Computed values

pyrite-type RuS2 (space group Pa-3), F on S's site by r2SCAN with HSE06 band edges => transition level ε(0/+) measured from the VBM 1.20 eV, transition level ε(0/+) measured down from the CBM 0.54 eV
cubic spinel zinc indate, Sn incorporated on the In sublattice, at the allowed chemical potentials that minimize its formation energy by r2SCAN with HSE06 band edges (remark: Its formation energy is below zero at every Fermi level, so either the crystal takes up this defect in bulk, or a competing phase that would limit it isn't listed) => E_form (EF at midgap) -1.65 eV
marcasite iron ditelluride (space group #58), Te vacancy by r2SCAN with HSE06 band edges (remark: further charges may be stable) => transition level ε(2-/-) measured from the VBM 0.65 eV, transition level ε(2-/-) measured down from the CBM 0.44 eV, transition level ε(3-/2-) measured from the VBM 0.69 eV, transition level ε(3-/2-) measured down from the CBM 0.40 eV
ZnZr(SO4)3 (space group #161), (11-20) face, terminated by 4 O over S and S, from the bulk band edges by r²SCAN => conduction band minimum below the vacuum level 5.10 eV
zirconium tantalum nitride (Zr5TaN6) (space group #12), (0 0 1) face, terminated by half a plane of Zr over 3 N by r²SCAN => isotropic part of the surface stress tensor (positive for tension) 0.0 N/m
Ta6CN2 (space group #162) by r²SCAN => ΔHf -0.91 eV/atom
matlockite-type neodymium oxychloride, (0 0 1) face, terminated by Cl over Nd, from the bulk band edges by HSE (remark: 4f levels left out) => ionization potential 8.16 eV
beta-silicon nitride (space group #176), Si vacancy by HSE (remark: v_Si can rearrange into a lower defect) => total spin moment for q = 0 2 μ_B, total spin moment for q = -1 1 μ_B, total spin moment for q = -2 0 μ_B, total spin moment for q = -3 1 μ_B
lanthanum phosphide (LaP7) (space group #14), (0 1 1) face, terminated by P (out of LaP2) over half a plane of P, 2 P, LaP (out of LaP2) and 2 P by r²SCAN => height of occupied surface states above the valence-band maximum (VBM) 0.28 eV, isotropic part of the surface stress tensor (positive for tension) 1.4 N/m
monoclinic ZrO2 (space group P21/c), P on O's site, site 4e at 0.43 0.17 0.66 by r2SCAN with HSE06 band edges (remark: further charges may be stable) => transition level ε(+/3+) measured from the VBM 2.89 eV, transition level ε(+/3+) measured down from the CBM 2.32 eV, transition level ε(-/+) measured from the VBM 3.38 eV, transition level ε(-/+) measured down from the CBM 1.83 eV
zinc-blende gallium phosphide, pair made of Mg incorporated on the Ga sublattice and Cd incorporated on the Ga sublattice by r²SCAN => energy of the lowest-lying structure found with net charge -2 and pair distance 5.45 Å, referenced to the closest pair -0.13 eV
CuGaOS (space group #14), N incorporated on the S sublattice, at the allowed chemical potentials that minimize its formation energy by r2SCAN with HSE06 band edges => E_form (EF at midgap) 2.30 eV